When silver substituting for gold (next to 4 Au and 8 Pt) in tetragonal Pt5Au3 (space group I4/mmm) (1/12 substitution) is calculated with RPBE (remark: doubtful: it includes the strain energy of another functional's geometry), the substitutional energy is -0.22 eV.